{"compound": "RhFe₂Cr", "space_group": "Pmm2, orthorhombic", "method": "r2SCAN", "imaginary dielectric function ε2 (interband only) at 0.5 eV": 63, "imaginary dielectric function ε2 (interband only) at 0.75 eV": 58, "imaginary dielectric function ε2 (interband only) at 1 eV": 52, "imaginary dielectric function ε2 (interband only) at 1.25 eV": 40, "imaginary dielectric function ε2 (interband only) at 1.5 eV": 36, "imaginary dielectric function ε2 (interband only) at 2 eV": 30}
{"compound": "SbAsSe₃", "space_group": "P2₁/m, monoclinic", "method": "r2SCAN+rVV10", "band gap pressure coefficient [meV/GPa]": -68.6, "calculated derivative of the band gap with respect to ln V [eV]": 1.61, "bulk modulus (K) [GPa]": 23.5}